InAlSc2N4 in #25 / HSEsol (remark: doubtful: it includes the strain energy of another functional's geometry) / energy of mixing from ScInN2 and ScAlN2 in the Pmmn structure 65.84 meV/atom